Computed values

monoclinic Ba2SrP2O6 [C2/m] was studied in SevenNet-0 (machine-learned potential), where its ΔEf equals -2.6 eV per atom.
Within HSE06 hybrid DFT, HgTlAlSeTe3 [P1] is found to have a frequency of the lowest Γ-point optical mode (negative values denote imaginary frequencies) of 36.71 cm⁻¹.
orthorhombic MgHg2Se2Te [Imm2] was studied in mBJ, where its directionally averaged hole effective mass (harmonic mean) equals 0.271 m₀.
Within DFT (PBEsol), tetragonal In2BP3 [I-4m2] is found to have a bulk elastic modulus of 86 GPa.